Simulation summary

surface step C₂H₂* + O* → CHC* + OH* on the (110) face of tungsten
functional: optB88-vdW//rev-vdW-DF2
remark: not checked against measurements
ΔE of reaction with adsorbates at infinite separation: 1.29 eV